DFT results

According to r2SCAN, V_O with 2 added H near the a-Al2O3/a-InGaZnO4 interface (2.0 Å into the amorphous Al2O3 from interface 1) (remark: one site in one model; a lower structure may be missing; the passivant doesn't stay bonded at the defect; includes a wider rearrangement of the stack; an unsure charge correction; its depth differs with its charge; not checked against measurements) has a binding energy (positive if bound) relative to 2 free H atoms (Fermi level at the VBM of amorphous InGaZnO4) of 8.45 eV, a binding energy (positive if bound) relative to 2 free H atoms (Fermi level at mid-gap of amorphous InGaZnO4) of 6.94 eV and a binding energy (positive if bound) relative to 2 free H atoms (Fermi level at the CBM of amorphous InGaZnO4) of 5.43 eV.

According to r2SCAN, an O vacancy with added 2 H near the interface of amorphous SiO2 on amorphous InGaZnO4 (model 2) (0.4 Å into the amorphous SiO2 from interface 1) (remark: one site in one model; includes a wider rearrangement of the stack; not checked against measurements) has a binding energy (positive if bound) relative to 2 free H atoms (charge +2 before and after) of 7.24 eV, a binding energy (positive if bound) relative to 2 free H atoms (charge 0 before and after) of 4.61 eV, a binding energy (positive if bound) relative to 2 free H atoms (Fermi level at mid-gap of amorphous InGaZnO4) of 7.22 eV and a binding energy (positive if bound) relative to 2 free H atoms (Fermi level at the CBM of amorphous InGaZnO4) of 5.71 eV.

At the HISS level, an O vacancy with 2 added H atoms near the amorphous Al2O3/bixbyite In2O3(001) interface (1.2 Å into the amorphous Al2O3 from interface 1) (remark: one site in one model; a lower structure may be missing; the passivant doesn't stay bonded at the defect; includes a wider rearrangement of the stack; its depth differs with its charge; not checked against measurements) shows a binding energy (positive if bound) relative to 2 free H atoms (Fermi level at the VBM of bixbyite In2O3) of 11.34 eV and a binding energy (positive if bound) relative to 2 free H atoms (Fermi level at mid-gap of bixbyite In2O3) of 7.79 eV.

At the r2SCAN level, an In vacancy with added 2 H near the interface of amorphous Al2O3 on amorphous In3GaZn2O8 (2.3 Å into the amorphous In3GaZn2O8 from interface 1) (remark: one site in one model; not checked against measurements) shows a binding energy (positive if bound) relative to 2 free H atoms (charge 0 before and after) of 8.76 eV and a binding energy (positive if bound) relative to 2 free H atoms (Fermi level at mid-gap of amorphous In3GaZn2O8) of 9.31 eV.

At the r2SCAN level, V_O with 2 added H near the a-Al2O3/a-InGa3Zn2O8 interface (0.4 Å into the amorphous Al2O3 from interface 2) (remark: one site in one model; not checked against measurements) shows a binding energy (positive if bound) relative to 2 free H atoms (charge +1 before and after) of 3.67 eV.

At the r2SCAN level, an O vacancy with added 2 H near the interface of amorphous Al2O3 on amorphous InGaZn4O7 (6.4 Å into the amorphous InGaZn4O7 from interface 1) (remark: one site in one model; a lower structure may be missing; the passivant doesn't stay bonded at the defect; a nearby site is lower; a lower state of another sort isn't counted; includes a wider rearrangement of the stack; not checked against measurements) shows a binding energy (positive if bound) relative to 2 free H atoms (charge +2 before and after) of 6.27 eV.

At the r2SCAN level, V_O with 2 added H near the a-HfO2/a-InGaZn4O7 interface (1.8 Å into the amorphous HfO2 from interface 1) (remark: one site in one model; the defect moves or rebonds away from this site; a lower structure may be missing; the passivant doesn't stay bonded at the defect; not checked against measurements) shows a binding energy (positive if bound) relative to 2 free H atoms (Fermi level at the VBM of amorphous InGaZn4O7) of 8.27 eV, a binding energy (positive if bound) relative to 2 free H atoms (Fermi level at mid-gap of amorphous InGaZn4O7) of 6.95 eV and a binding energy (positive if bound) relative to 2 free H atoms (Fermi level at the CBM of amorphous InGaZn4O7) of 5.63 eV.

According to HISS, an N vacancy with added 2 H near the interface of Si3N4 on Si(001) (0.1 Å into the Si from interface 1) (remark: one site in one model; not checked against measurements) has a binding energy (positive if bound) relative to 2 free H atoms (charge +1 before and after) of 6.51 eV, a binding energy (positive if bound) relative to 2 free H atoms (charge 0 before and after) of 6.39 eV, a binding energy (positive if bound) relative to 2 free H atoms (charge -1 before and after) of 6.00 eV, a binding energy (positive if bound) relative to 2 free H atoms (Fermi level at the VBM of Si) of 6.51 eV, a binding energy (positive if bound) relative to 2 free H atoms (Fermi level at mid-gap of Si) of 6.39 eV and a binding energy (positive if bound) relative to 2 free H atoms (Fermi level at the CBM of Si) of 6.16 eV.